Computed values

## VCoP (Pnma)
r2SCAN results
plasma frequency: 0.38 eV
rms Fermi velocity: 1.10 ×10⁵ m/s
resistivity times mean free path: 416 ×10⁻¹⁶ Ω m²
lowest plasma frequency: 0.26 eV
highest plasma frequency: 0.50 eV
resistivity times mean free path along best axis: 258 ×10⁻¹⁶ Ω m²

## RbKNaAs (P-3m1)
r2SCAN+rVV10 results
mean Bader charge (Rb): 0.67 e
mean Bader charge (K): 0.70 e
mean Bader charge (Na): 0.75 e
mean Bader charge (As): -2.11 e

## Lu2MnTiO6 (P21/c)
r2SCAN+U results
volume: 11.4 Å³ per atom

## EuNi2Si2N (I4/mmm)
r2SCAN results
colour CIELAB (L*): 66
colour CIELAB (a*): 4
colour CIELAB (b*): 6
colour CIELAB (C*): 7